Calculated properties

omega-Fe
functional: DFT (PBEsol)
remark: doubtful
calculated band gap: 0.00 eV
measured: Fe (Im-3m): band gap 0 eV (a metal, no gap)

orthorhombic barium platinum oxide (Ba₂PtO₄) [Cmmm, #65]
functional: WC
calculated band gap: 0.36 eV

Al5As4Sb [I-4], +0.8% uniaxial strain along [001]
functional: DFT (PBEsol)
calculated band gap: 1.22 eV

Sr2AuCu [Amm2]
functional: HSEsol+SOC
calculated band gap: 0.00 eV

trigonal Zr₃HfGe₂N₂ [P3m1, #156]
functional: DFT (PBEsol)
calculated band gap: 0.00 eV

Hg2ZnSe3 [P3m1], at 2 GPa
functional: hybrid DFT (HSE06)
calculated band gap: 0.44 eV

tetragonal intermetallic Hf₄Ru [I4/m, #87]
functional: DFT (PBEsol)
calculated band gap: 0.00 eV

monoclinic strontium yttrium scandium telluride (SrYScTe₄) [P2/m, #10], (001) in-plane biaxial strain of +2.4%
functional: DD-RSH-CAM
calculated band gap: 1.67 eV